Simulation summary

Fe5ZnO8 (Cm) | r²SCAN | computed band gap on the k-point mesh, which may exceed the true gap (0 if below 0.1 eV): 0.00 eV
Li4Er4Co7Ni3 (R-3m) | GGA-PBE (remark: 4f levels left out) | computed band gap on the k-point mesh, which may exceed the true gap (0 if below 0.1 eV): 0.00 eV
Sr3Mn2O6 (R-3c) | PBE+U | computed band gap on the k-point mesh, which may exceed the true gap (0 if below 0.1 eV): 1.60 eV
K2NaV3F12 (R-3m) | PBE+U | computed band gap on the k-point mesh, which may exceed the true gap (0 if below 0.1 eV): 2.05 eV
MgZn2-type W2Ni3Si | GGA-PBE | computed band gap on the k-point mesh, which may exceed the true gap (0 if below 0.1 eV): 0.00 eV
V5B2As (I4/mcm) | GGA-PBE | computed band gap on the k-point mesh, which may exceed the true gap (0 if below 0.1 eV): 0.00 eV
GdPt2Si2 (P4/nmm) | PBE+U | computed band gap on the k-point mesh, which may exceed the true gap (0 if below 0.1 eV): 0.00 eV
KMnPO4 (P-1) | r²SCAN | computed band gap on the k-point mesh, which may exceed the true gap (0 if below 0.1 eV): 3.08 eV
Ba5Ni2CrO10 (I4/mmm) | r²SCAN | computed band gap on the k-point mesh, which may exceed the true gap (0 if below 0.1 eV): 0.00 eV
Li3CoB3O7 (P-1) | PBE+U | computed band gap on the k-point mesh, which may exceed the true gap (0 if below 0.1 eV): 3.06 eV
Li4Mn3GaO8 (C2) | r²SCAN | computed band gap on the k-point mesh, which may exceed the true gap (0 if below 0.1 eV): 0.00 eV
Bi2Fe2Co2O9 (P2_1/c) | r²SCAN | computed band gap on the k-point mesh, which may exceed the true gap (0 if below 0.1 eV): 0.57 eV